First-principles data

[HSE06 hybrid DFT] B-Ta2O5 (space group C2/c), interstitial B (remark: a lower state may be missing; the host's gap is unsure; this method missed its lab check): (2+/3+) charge transition level above the VBM = 4.16 eV, (2+/3+) charge transition level below the CBM = 0.60 eV